First-principles data

Calculations on tetragonal F$_6$Mn$_2$V (P4$_2$/mnm, #136) with r2SCAN+U yield a magnetization M of 0.00 μB per atom. Calculations on tetragonal Ba$_2$CsN$_2$O$_8$TaW$_2$ (P4/mmm, #123) with GGA-PBE yield a volume per atom of 16.2 Å^3/atom. Calculations on MnGeTe3 (R3m) with r2SCAN+rVV10 yield a calculated density of 6.30 g/cm³, an E$_{compound}$ − E$_{competing}$ phases of 11 meV/atom, a cohesive energy of 3.27 eV atom⁻¹ and a density of states at the Fermi energy of 0.34 per eV per atom. Calculations on tetragonal N$_2$ScZr (P4/mmm, #123) with r2SCAN, from the elastic constants yield a polycrystalline longitudinal sound velocity of 9.09 km/s, a shear-wave speed in the polycrystal of 5.55 km/s and an elastic Debye temperature of 803 K. Calculations on rhombohedral BBa$_2$C$_3$N$_3$ (R3m, #160) with a learned potential, harmonic, on a structure that the potential relaxed and DFT didn't yield a frequency of the softest zone-centre optic mode with a machine-learning interatomic potential (negative when imaginary) of -109 cm-1, a maximum phonon frequency at Γ from a machine-learned interatomic potential (no NAC) of 2096 cm-1, a lowest phonon frequency at cell-doubling wavevectors from a machine-learning potential (negative if imaginary) of -101 cm-1, a wavenumber of the largest imaginary mode from a machine-learned force field (written as negative, 0 if absent) of -109 cm-1 and a phonon ω$_{max}$ (MLIP) of 2096 cm-1. With r2SCAN meta-GGA, we obtain for orthorhombic LaPt$_2$Sc (Cmcm, #63) a ΔH$_f$ of -1.26 eV atom⁻¹. Calculations on orthorhombic CaCuFeNaO$_4$ (Pmmm, #47) with r2SCAN+U yield a calculated density of 4.44 g/cm³. Calculations on Co2B2O5 (P-1) with HSE06 hybrid DFT yield a calculated E$_{gap}$ of 4.51 eV. With r2SCAN+rVV10, we obtain for orthorhombic AuCuS (Cmcm, #63) a magnetization M of 0.00 μB per atom. Calculations on rhombohedral Ca$_3$Na$_2$O$_9$Ta$_2$ (R32, #155) with HSE06 hybrid DFT yield a calculated smallest valence-to-conduction band separation at the same k-point of 5.36 eV. Calculations on PtGa2I8 (C2/m) with HSE06 hybrid DFT yield a calculated smallest valence-to-conduction band separation at the same k-point of 2.70 eV. With GGA-PBE, we obtain for rhombohedral BiCsF$_6$ (R$\bar{3}$m, #166) a calculated smallest valence-to-conduction band separation at the same k-point of 2.95 eV.